Calculations on gaseous IrMe(CO)⁺ (doublet, cation of: carbonyl(methyl)iridium) with ωB97X-D3(BJ) yield a shortest Ir-C distance (center to ligand) of 1.833 Å, a longest Ir-C distance (center to ligand) of 2.010 Å and a C-Ir-C angle of 95 degrees.
With TASK, we obtain for B2 PdIn (remark: not checked against measurements) a Fermi surface area summed over both spins of 33.9 Å⁻², a mean Fermi velocity of 12.8 ×10⁵ m/s and a density of states at the Fermi level of 0.285 states/(eV atom).
With r2SCAN ΔSCF on HSE06 geometries, we obtain for a Ga atom (bonded to 1 H at 1.61 Å and 3 N at 1.96 to 1.98 Å; 0.6 Å into the Al0.25Ga0.75N from the interface at the metal face (0001) of Al0.25Ga0.75N) in a stack of Si$_{3}$N$_{4}$ on polar Al$_{0.25}$Ga$_{0.75}$N surfaces (remark: atoms' shifts narrowly missed their lab check; one small model of the interface) a core-level Ga 2p binding-energy shift (relative to the mean line inside the Al0.25Ga0.75N) of -0.09 eV.
With ωB97M-V//ωB97X-D3(BJ), we obtain for the gas-phase dissociative electron attachment e⁻ + TeMe(NHMe) → TeMe⁻ + NHMe (remark: not checked against measurements) a thermochemical threshold energy at 0 K of 0.28 eV.
Calculations on a surface O atom (bonded to 2 Al, and to Ir of the adsorbate; accepting an H bond from O; 0.1 Å below the adsorbate-free surface's top heavy atom) beside the adsorbed product of the step O-H* + Ir(acac)3 → O-Ir(acac)2* + Hacac on hydroxylated α-Al$_{2}$O$_{3}$(0001) termination with 15.3 μ-OH/nm² (0.73 nm⁻² coverage) with r2SCAN on r2SCAN+rVV10 geometries (remark: the product may have lower forms) yield a Bader charge of O (ground state) of -1.40 e and a Bader charge of O (with the core hole, counting its charge) of -0.84 e.
With HSE06, we obtain for amorphous InGaZnO$_{4}$ with one O atom replaced by Cl (O site with Ga–O = 1.83 Å and In–O = 2.11, 2.18, 2.27 Å before defect formation, E$_{F}$ = E$_{CBM}$, chemical potentials from ½Cl$_{2}$ and ½O$_{2}$) (remark: a learned potential made the glass; not checked against measurements; one site in one model; the ion has left its site, so it's more like an interstitial near a neutral vacancy; includes a lasting rearrangement of the glass) a formation energy (charge -1) of 2.51 eV.
With r2SCAN, we obtain for v$_\text{Zr}$ in ZrAl [Cmcm] (remark: this method missed its lab check on diffusion in compounds; its lowest form is Al vacancy plus Al on Zr's site; uses lower magnetic states in which it wasn't relaxed) a migration barrier (along c) of 1.70 eV, an activation energy of diffusion, formation plus migration (along c, stoichiometric crystal at 300 °C) of 4.65 eV and a migration barrier counted from the lowest metastable state on its path (along c) of 1.59 eV.
With transition-state theory on rev-vdW-DF2//r2SCAN+rVV10, we obtain for the reaction RuO4 → RuO4* (with its Ru=O added across a bond of the surface's Si, which opens) on a-SiO$_{2}$ with 4.1 F/nm² (1.45 nm² surface unit cell, gas-phase pressure of 10 Pa) (remark: this method missed its lab check on sticking probabilities; a higher saddle may lie on the way; an unconfirmed saddle; one patch of a glass that a learned potential made; the product is barely a minimum; the slab has a lower form; with estimated vibrations) a log10 of the reverse rate constant in s⁻¹ (250 °C) of 12.7.